Simulation summary

Formula  Symmetry  Case  measured  Functional  Result
rhombohedral AlGa5N6  R3, rhombohedral  -  -  DFT (PBE)  lattice constant a 5.547 Å; lattice constant c 15.63 Å
alpha-Pd3Mg  I4/mmm, tetragonal  Cd_Pd defect (site 1 of 3), 8.33% Cd  -  r2SCAN meta-GGA  lattice constant a 4.055 Å; lattice constant c 15.09 Å; mean distance from the doped site to its 12 nearest neighbours 2.807 Å; change in volume per atom 1.960 %
PbCdS2  R-3m  Bi substituting for Pb, 1 in 7  -  DFT (PBEsol)  lattice constant a 3.997 Å; lattice constant c 19.56 Å; mean distance from the doped site to its 6 nearest neighbours 2.848 Å; change in volume per atom -0.068 %
zinc blende Sn0.5Ge0.5  -  In_Sn defect, 25% In  -  r2SCAN meta-GGA  lattice constant a 6.127 Å; mean distance from the doped site to its 4 nearest neighbours 2.638 Å; change in volume per atom -0.023 %
monoclinic NbTiZrN3  C2, monoclinic  -  -  r2SCAN meta-GGA  lattice constant a 5.405 Å; lattice constant b 9.426 Å; lattice constant c 3.118 Å; density 7.010 g/cm³; mean distance to the nearest neighbour 2.174 Å; mean distance from Zr to its 6 nearest neighbours 2.227 Å
trigonal CaLiP  P31m, trigonal  Mg_Li defect, 1 in 9  -  r2SCAN meta-GGA  lattice constant a 6.992 Å; lattice constant c 4.158 Å; mean distance from the doped site to its 12 nearest neighbours 3.018 Å; change in volume per atom 0.521 %
cubic Ag2O  Pn-3m  F substituting for O, 1 in 8  -  r2SCAN meta-GGA  lattice constant a 4.802 Å; mean distance from the doped site to its 4 nearest neighbours 2.213 Å; change in volume per atom 3.063 %
rhombohedral ordered Si0.5Ge0.5  R3m, rhombohedral  P_Ge defect (site 2 of 7), 4.76% P  -  r2SCAN meta-GGA  lattice constant a 3.922 Å; lattice constant c 66.90 Å; mean distance from the doped site to its 4 nearest neighbours 2.361 Å; change in volume per atom -0.664 %
rhombohedral NiBaSe2  R-3m, rhombohedral  -  -  DFT (PBEsol)  lattice constant a 4.087 Å; lattice constant c 19.47 Å
cubic Zr2Nd2O7  Fd-3m, cubic  -  a = 10.661 Å (pyrochlore), density 6270 kg/m³  DFT (PBEsol)  lattice constant a 10.60 Å; density 6.504 g/cm³; mean distance to the nearest neighbour 2.143 Å; mean distance from Nd to its 8 nearest neighbours 2.488 Å
tetragonal Rh2MnO4  I41/amd, tetragonal  -  -  r2SCAN meta-GGA  lattice constant a 6.097 Å; lattice constant c 8.612 Å
Ga3Al3As2Sb4  Cm  Sn substituting for Sb (site 4 of 4), 25% Sn  -  DFT (PBEsol)  lattice constant a 22.22 Å; lattice constant b 4.195 Å; lattice constant c 7.314 Å; mean distance from the doped site to its 4 nearest neighbours 2.624 Å; change in volume per atom -0.106 %
monoclinic PdTa2S6  C2/m, monoclinic  Sb_S defect (site 1 of 3), 1 in 18  -  PBE+D3(BJ)  lattice constant a 11.89 Å; lattice constant b 3.236 Å; lattice constant c 9.761 Å; mean distance from the doped site to its 3 nearest neighbours 2.942 Å; change in volume per atom 1.247 %
Ti2CGe MAX phase  P63/mmc, hexagonal  Zr_Ti defect, 1 in 16  -  DFT (PBE)  lattice constant a 3.106 Å; lattice constant c 13.06 Å; mean distance from the doped site to its 3 nearest neighbours 2.245 Å; change in volume per atom 1.583 %
orthorhombic ordered Ta0.75Nb0.25N  Cmm2, orthorhombic  S_N defect (next to 2 Nb and 4 Ta), 25% S  -  DFT (PBE)  lattice constant a 5.995 Å; lattice constant b 6.094 Å; lattice constant c 5.311 Å; mean distance from the doped site to its 6 nearest neighbours 2.366 Å; change in volume per atom 10.95 %
Ruddlesden-Popper PbBa2O4  I4/mmm, tetragonal  -  a = 4.296, c = 13.3 Å (K2NiF4 type), density 7.34 g/cm³ (tetragonal)  DFT (PBE)  lattice constant a 4.378 Å; lattice constant c 13.38 Å; density 7.070 g/cm³; mean distance to the nearest neighbour 2.297 Å; mean distance from Ba to its 9 nearest neighbours 2.964 Å
monoclinic YGe3  C2/c, monoclinic  -  -  r2SCAN meta-GGA  lattice constant a 4.010 Å; lattice constant b 21.09 Å; lattice constant c 3.911 Å
TiTaAl6  P4/mmm  Si substituting for Al (next to 8 Al, 2 Ta and 2 Ti), 1 in 24  -  r2SCAN meta-GGA  lattice constant a 3.818 Å; lattice constant c 8.509 Å; mean distance from the doped site to its 12 nearest neighbours 2.799 Å; change in volume per atom -0.792 %
orthorhombic PtHfS2Se2  Imm2, orthorhombic  -  -  DFT (PBE)  lattice constant a 7.405 Å; lattice constant b 7.537 Å; lattice constant c 9.939 Å
MgHgS2  P-4m2  -  -  DFT (PBE)  lattice constant a 4.156 Å; lattice constant c 5.760 Å
tetragonal BeLiAs  P4/nmm, tetragonal  -  a = 3.749, c = 6.219 Å (ZrSiS type, single crystal, X-ray diffraction)  DFT (PBE)  lattice constant a 3.754 Å; lattice constant c 6.216 Å
Ga4P2AsSb  R3m  -  -  DFT (PBE)  lattice constant a 4.061 Å; lattice constant c 39.89 Å
rhombohedral WZr4C5  R-3m, rhombohedral  Ta_Zr defect (site 1 of 2), 1 in 16  -  DFT (PBE)  lattice constant a 3.273 Å; lattice constant c 39.97 Å; mean distance from the doped site to its 6 nearest neighbours 2.264 Å; change in volume per atom -0.530 %
trigonal SnNbS2Se2  P3m1, trigonal  Ta_Nb defect, 1 in 4  -  rev-vdW-DF2  lattice constant a 3.598 Å; lattice constant c 12.20 Å; mean distance from the doped site to its 6 nearest neighbours 2.566 Å; change in volume per atom 0.154 %